formula  system  method  remark  binding energy offset of the zirconium 3d5/2 photoemission peak from the substrate's own peak [eV]  Zr 3d5/2 CLS in the initial-state approximation, relative to the substrate peak [eV]  final-state relaxation term in BE(Zr 3d5/2) − BE(substrate Zr 3d5/2) [eV]
hydroxylated monoclinic ZrO2(-111), with 4.5 bridging OH per nm²  surface Zr atom (bonded to 6 O, and to C of the adsorbate; 1.2 Å below the adsorbate-free surface's top heavy atom) beside the adsorbed product of the step O-Zr(NMe2)3* → O-Zr(NMe2)(NMeCH2)* + HNMe2 (earlier: Zr(NMe2)4 binds at O-H and loses NMe2 as HNMe2), coverage 0.75 per nm²  r2SCAN ΔSCF on r2SCAN+rVV10 geometries  its lab check passed, but had no case like this; the product may have lower forms; less sure for a transition metal in a compound  -0.01  0.09  -0.10